Crystal; System; Method; Remark; Result
near-interfacial V_O (S added) in HfO2/Si(001); 0.3 Å into the amorphous HfO2 from interface 1, the upper (001) face of silicon against HfO2; HISS; "one site in one model; the defect moves or rebonds away from this site; a nearby site is lower; includes a wider rearrangement of the stack; not checked against measurements"; "binding energy (positive if bound) relative to a free S atom (Fermi level at the VBM of Si) 6.26 eV; binding energy (positive if bound) relative to a free S atom (Fermi level at mid-gap of Si) 4.85 eV"
an O vacancy with added S near the interface of orthorhombic Hf0.5Zr0.5O2(100) on amorphous SiO2; 0.3 Å into the orthorhombic Hf0.5Zr0.5O2 from interface 1; r²SCAN; "one site in one model; not checked against measurements"; "binding energy (positive if bound) relative to a free S atom (charge +2 before and after) 1.37 eV; binding energy (positive if bound) relative to a free S atom (charge +1 before and after) 3.05 eV; binding energy (positive if bound) relative to a free S atom (charge 0 before and after) 3.89 eV; binding energy (positive if bound) relative to a free S atom (charge -1 before and after) 3.50 eV; binding energy (positive if bound) relative to a free S atom (Fermi level at the VBM of orthorhombic Hf0.5Zr0.5O2) 1.37 eV; binding energy (positive if bound) relative to a free S atom (Fermi level at mid-gap of orthorhombic Hf0.5Zr0.5O2) 2.26 eV"